Calculated properties

TmV31C31H (No. 8)
functional: r2SCAN
remark: 4f levels left out
calculated bandgap: 0.00 eV

K6NaLiSi8 (No. 198)
functional: HSE06
calculated bandgap: 2.18 eV

YScS3 (No. 70)
functional: r2SCAN
calculated bandgap: 1.51 eV

Ag2CdGeSeS3 (Pc)
functional: DD-RSH-CAM with spin-orbit coupling
calculated bandgap: 2.22 eV